Computed values

At the rev-vdW-DF2 level, Pd_3 on clean Si(100)-p(2×2) with buckled dimers (best structure from the search, no reaction with the substrate) (remark: the same calculation in r2SCAN+rVV10 missed its lab check; rests on an intact structure that is metastable against reacting with the surface; the flat form isn't level) shows an energy per atom relative to the bulk metal of 0.00 eV and a binding energy per atom against free atoms (positive if bound) of 4.02 eV.